When β-zinc pyrovanadate (C2/m) is calculated with r²SCAN, the frequency ω of the strongest infrared-active mode is 627 1/cm, the I_IR of the strongest band is 3364 km/mol, the combined IR intensity of all vibrational modes is 13906 km/mol and the highest LO frequency of the IR-active modes is 1010 1/cm.
We ran r²SCAN+rVV10 on Rb2CeSc2S6 (C2/m) and found that its lattice vibrational free energy at 50 K is 34 meV per atom, its lattice vibrational free energy at 100 K is 30 meV per atom, its lattice vibrational free energy at 200 K is 12 meV per atom, its lattice vibrational free energy at 298 K is -17 meV per atom, its lattice vibrational free energy at 600 K is -147 meV per atom and its lattice vibrational free energy at 1000 K is -379 meV per atom.
When NaLi3(NH2)4 (I-4) is calculated with r²SCAN, the centre wavenumber of the strongest Raman band is 3404 1/cm, the percentage share of the strongest Raman line in the spectrum's area is 32, the scattering efficiency per unit path length and solid angle of the strongest Raman peak is 160 ×10⁻⁹ per cm per sr, the sum of the scattering efficiencies of all Raman lines is 490 ×10⁻⁹ per cm per sr and the average high-frequency dielectric constant ε_∞ is 2.48.
We ran r²SCAN+SOC on electrons in the conduction band of Sr4V2O9 (P-3c1) (remark: The electrons are so heavy that they may hop rather than move in bands, which the calculation assumes) and found that its Seebeck coefficient at 600 K and a carrier concentration of 1e+18 cm⁻³ is -826 uV/K, its Seebeck coefficient at 600 K and a carrier concentration of 1e+19 cm⁻³ is -627 uV/K, its Seebeck coefficient at 600 K and a carrier concentration of 1e+20 cm⁻³ is -429 uV/K and its Seebeck coefficient at 600 K and a carrier concentration of 1e+21 cm⁻³ is -230 uV/K.
When beta-OsP4 (P-1) (at 300 K) is calculated with r²SCAN, the lattice thermal conductivity κ_L of an individual 100 nm crystallite along the a axis is 10 W/(m K), the lattice thermal conductivity κ_L of an individual 100 nm crystallite along the b axis is 10 W/(m K) and the grain-interior phonon thermal conductivity parallel to c at 100 nm grain size is 9.9 W/(m K).
When Zn2ScSbO6 (R3) is calculated with r²SCAN, the spontaneous polarization is 51.8 μC cm⁻², the upper limit of the energy barrier to polarisation reversal is 13.3 meV per atom, the upper bound on the polar well depth is 13.3 meV per atom, the upper limit of the intrinsic coercive field is 5.8 MV/cm and the energy difference ΔE (non-polar reference minus polar structure) is 13.3 meV per atom.
We ran r²SCAN on MnV2Se2S2 (C2/m) and found that its average phonon frequency of the Mn atoms is 131 1/cm, its average phonon frequency of the V atoms is 217 1/cm, its average phonon frequency of the Se atoms is 164 1/cm and its average phonon frequency of the S atoms is 240 1/cm.
When C6H6NO8PrS (P-1) (T/K = 300) is calculated with r²SCAN+rVV10, the upper cut-off frequency enclosing 50% of the integrated spectral thermal conductivity κ(ω) for 100 nm grains is 51 1/cm and the upper cut-off frequency enclosing 90% of the integrated spectral thermal conductivity κ(ω) for 100 nm grains is 118 1/cm.